mBEEF run on CsRbAg6Te2S2 (Cm, no. 8) (remark: doubtful: it includes the strain energy of another functional's geometry) finished: ΔE_f = -0.6 eV per atom
r2SCAN run on Ga6AlP7 (I-4m2), In substituting for Ga (site 1 of 3), 16.7% In finished: lattice constant a = 3.898 Å, cell length c = 38.70 Å, average of the 4 shortest interatomic distances from the doping site = 2.514 Å, per-atom volume change ΔV/V_0 = 3.611 %